When the (100) surface of FePd2Ni6 (space group C2/m) (10.2 Å film) is calculated with hybrid DFT (HSE06) (remark: doubtful: the run may have ended in a false, metastable or unconverged electronic or spin state), the electronic DOS in a window of about ±0.2 eV centered on the Fermi energy is 0.276 states/eV per atom, the spin polarization near E_F is -21.85 % and the largest local magnetic moment (spin contribution) is 3.549 Bohr magnetons.